Calculated properties

| Formula | System | Functional | Remark | log10 of the equilibrium fractional coverage of the molecular (non-dissociated) precursor state at 250 °C, ignoring its reactions |
|---|---|---|---|---|
| a-HfO$_{2}$ (6.7 OH/nm²) | tetrakis(dimethylamido)hafnium adsorbed on a full inhibitor layer of pivalic acid (bound by tBuCOOH + OH* → C5H9O2* + H2O; 3.3 per nm²), less one molecule per cell,, 1.19 nm² supercell, gas pressure 10 Pa | transition-state theory on HSE06-D3(BJ)//r2SCAN+rVV10 | not checked against measurements; one patch of a glass that a learned potential made; with estimated vibrations | -5.1 |
| clean C54-TiSi$_{2}$(001) surface | tetrakis(dimethylamido)hafnium adsorbed on a full inhibitor layer of acetylacetone (enol) (bound by Hacac → C5H7O2* + H*; 2.6 per nm²), less one molecule per cell,, 1.57 nm² supercell, gas pressure 10 Pa | transition-state theory on r2SCAN+rVV10 | not checked against measurements; the slab has a lower form; with estimated vibrations | 0.0 |
| clean Ru(0001) surface | tetrakis(dimethylamido)hafnium adsorbed on a full inhibitor layer of bis(dimethylamino)dimethylsilane (bound by SiMe2(NMe2)2 → SiC6H17N2* + ½ H2; 1.9 per nm²), less one molecule per cell,, 1.57 nm² supercell, gas pressure 10 Pa | transition-state theory on r2SCAN+rVV10 | not checked against measurements; with estimated vibrations | -4.6 |
| a-TiO$_{2}$ (4.1 OH/nm²) | bis(ethylcyclopentadienyl)ruthenium adsorbed on a full inhibitor layer of (dimethylamino)trimethylsilane (bound by SiMe3(NMe2) + H* → SiC3H9* + C2H7N; 3.4 per nm²), 1.46 nm² supercell, gas pressure 10 Pa | transition-state theory on optB88-vdW//r2SCAN+rVV10 | not checked against measurements; one patch of a glass that a learned potential made; with estimated vibrations | -5.9 |